r²SCAN+U run on Tl2CdMoF6 [Fm-3m] finished: electron occupation of the 6s subshell per thallium atom = 1.9, occupied Tl 6s band center relative to the Fermi level = -6.32 eV, electron occupation of the 6p subshell per thallium atom = 0.6, occupied Tl 6p band center relative to the Fermi level = -4.97 eV, electron occupation of the 4d subshell per cadmium atom = 10, occupied Cd 4d band center relative to the Fermi level = -9.83 eV
DFT-r2SCAN run on Pd5AgAu12 [#12] finished: mean Bader basin volume V_Bader of Pd = 15.4 Å³, mean Bader basin volume V_Bader of Ag = 14.8 Å³, mean Bader basin volume V_Bader of Au = 17.4 Å³
DFT-r2SCAN run on Sc3MoMn8 [P1] finished: mean Bader basin volume V_Bader of Sc = 11.7 Å³, mean Bader basin volume V_Bader of Mo = 21.3 Å³, mean Bader basin volume V_Bader of Mn = 17.0 Å³
DFT-r2SCAN run on Ca3MgGa3 [Cmcm] finished: stiffness coefficient c44 = 22.9 GPa, stiffness coefficient c55 = 35.6 GPa, stiffness coefficient c66 = 30.0 GPa
r²SCAN+U shifted to the HSE06 gap run on Na2FeTcF8 [#65] finished: computed absorption onset energy minus bandgap = 1.36 eV, threshold energy for direct absorption of 10 per micrometer = 3.69 eV, linear absorption coefficient (direct transitions, 589 nm) = 0.00 per μm, ideal solar cell efficiency η (thickness L = 0.5 μm, direct absorption) = 0.5 %
r²SCAN+rVV10 run on Rb2Pd3Se4 [#70] finished: atomic volume = 26.2 A^3/atom
DFT-r2SCAN run on Sc8IrZn2 [#12] finished: Js = 0.076 T, degree of spin polarisation at the Fermi energy = 9 %
DFT-HSE06 run on Na5IrO6 [#12] finished: computed lowest direct bandgap = 0.79 eV